{"compound": "CoNiP", "space_group": "P4/nmm", "method": "PBEsol+DMFT", "largest lasting moment of a d shell in the paramagnet [μB]": 0.081, "largest instantaneous moment of a d shell [μB]": 1.383, "mass enhancement of the quasiparticles": 1.310}
{"compound": "Ti2HfN2", "space_group": "Immm", "system": "(010) face, 4.1 Å thick", "method": "PBEsol+DMFT", "largest lasting moment of a d shell in the paramagnet [μB]": 0.198, "largest instantaneous moment of a d shell [μB]": 1.516, "mass enhancement of the quasiparticles": 1.245}